Computed values

At the r²SCAN level, Ag₄PtAu intermetallic [P3̄m1, trigonal] (superlattice, 4/4 stacking) shows a mass per unit volume of 13.53 g/cc, a mean nearest-neighbour distance of 2.860 Å, a length of lattice vector a of 2.860 Å, a c of 57.07 Å, a mean Au–neighbor distance (12 nearest neighbors) of 2.897 Å and a mean Pt–neighbor distance (12 nearest neighbors) of 2.863 Å. According to GGA-PBEsol, Hf₂RuRh intermetallic [P4/mmm, tetragonal] (superlattice, 1/1 stacking) has a mass per unit volume of 13.90 g/cc, a mean nearest-neighbour distance of 2.791 Å, a length of lattice vector a of 3.241 Å, a c of 6.379 Å, a mean Rh–neighbor distance (8 nearest neighbors) of 2.795 Å and a mean Ru–neighbor distance (8 nearest neighbors) of 2.789 Å. At the r²SCAN level, ytterbium palladium platinum antimonide (Yb₂PdPtSb₂) [Pmn2₁, orthorhombic] (superlattice, 2/2 stacking) shows a mass per unit volume of 10.43 g/cc, a mean nearest-neighbour distance of 2.837 Å, a length of lattice vector a of 4.646 Å, a unit-cell parameter b of 9.292 Å, a c of 6.575 Å and a mean Pt–neighbor distance (8 nearest neighbors) of 2.845 Å. According to GGA-PBEsol, CoPdPt6Si4 [Pm] has a mass per unit volume of 14.29 g/cc, a mean nearest-neighbour distance of 2.361 Å, a length of lattice vector a of 6.090 Å, a unit-cell parameter b of 3.776 Å, a c of 7.323 Å and a β angle of the conventional unit cell of 91.48 deg.